Crystal & Space group & System & experiment & Theory & Computed band-gap energy [eV] \\
\hline
monoclinic Rb2TlInBr4 & No. 10 & constrained to the K2TlInBr4 lattice & - & hybrid DFT (HSE06) & 3.40 \\
monoclinic ordered Si1.5Ge0.5C3 & No. 8 & biaxially strained by -0.75% in the (100) plane & - & RS-DDH & 1.34 \\
anti-CdI2-type Ti2O & - & -2% [1-100] uniaxial strain & - & DFT (LDA) & 0.00 \\
tetragonal AgInAt4 & No. 82 & - & - & r²SCAN+D4 & 1.67 \\
emplectite (CuBiS2) & - & pressurized to 3 GPa & CuBiS2 (Pnma) at ambient pressure: band gap 1.65 eV & DFT-PBEsol & 0.41 \\
TiMo4Al3 & I4/mmm & - & - & hybrid DFT (HSE06) & 0.00 \\
Ta5Ni & P2/m & - & - & DFT (r2SCAN) & 0.00 \\
monoclinic ordered Ba0.5Sr0.5LaSe3 & No. 8 & - & - & DFT-PBEsol & 2.19 \\
tetragonal Cs4RbCuO2Te & No. 123 & applied [110]–[001] shear of +2.25% & - & evGW0@r²SCAN & 1.95 \\
orthorhombic BaPtO3 & No. 63 & constrained to the SrPtO3 lattice & - & r²SCAN+D3(BJ) & 1.08 \\
tetragonal Al2STe2 & No. 109 & - & - & DD-PBE0 & 2.78 \\
orthorhombic AgTlTe & No. 62 & biaxially strained by +1.6% in the (001) plane & - & hybrid DFT (HSE06) & 1.19 \\